gaseous Ni(guan)2, guan: N,N'-diisopropyl-2-dimethylamidoguanidinato by PBE0-D3(BJ) (remark: a ground state's spin is unsure) => d(Ni-N), centre to ligand 1.934 Å, q(Ni) of the central atom, IAO 0.91 e, central-atom Ni charge from Bader charge analysis 0.96 e
gas-phase protolysis Ni(acac)2 + N2H4 → Ni(NH2NH)(acac) + Hacac, Hacac: acetylacetone (enol), acac: acetylacetonate by ωB97X-V => Ni-N bond length in the first product (bond formed by the reaction) 1.83 Å, Ni–N Mayer bond order in the first product (new bond) 1.44, Hirshfeld charge of Ni in the first product 0.16 e
gaseous Ni(N2), name: (dinitrogen)nickel by ωB97X-D3(BJ) => central atom–ligand distance d(Ni–N) 1.716 Å
gaseous Ni(NH2)2⁻, doublet, anion of: diamidonickel by ωB97X-D3(BJ) (remark: a structure keeps a stray imaginary mode) => central atom–ligand distance d(Ni–N) 1.842 Å, N–Ni–N valence angle 180 °
gaseous Ni(NMe2), name: (dimethylamido)nickel by ωB97X-D3(BJ) => d(Ni–N) 1.762 Å